First-principles data

Within r²SCAN, rhombohedral InGaTe₂ (space group R-3m) is found to have a near-Fermi-level density of states (DOS, window half-width ≈ 0.2 eV) of 0.424 states/eV per atom, an avg. Fermi velocity vF of 8.643 10⁵ m/s, a Drude ħω_p (rms average over x, y and z) of 6.006 eV, an ab-plane unscreened plasma frequency of 6.076 eV, an ωp ∥ c of 5.865 eV and a directionally averaged resistivity–mean free path product of 13.55 10⁻¹⁶ Ω m².

Within PET-OMAD-S (machine-learned potential), triclinic ZnGa₂Se₃Te (space group P1) is found to have a Hill-averaged shear modulus GH of 24.68 GPa, a Hill Young's modulus EH of 61.01 GPa, a highest Γ-point phonon frequency of the simulation cell of 240.9 1/cm, a Poisson's ratio (Voigt–Reuss–Hill average) of 0.236, a polycrystalline longitudinal sound velocity of 3.641 km/s and an isotropic aggregate VS of 2.140 km/s.

Within PET-OMAD-S (machine-learned potential), Ti2MoPt (space group Fm-3m) is found to have a mean atomic volume of 15 Å3/atom.

Within HSE, monoclinic In₂AlGaP₂Sb₂ (space group Pm) is found to have a calculated lowest direct bandgap of 0.706 eV.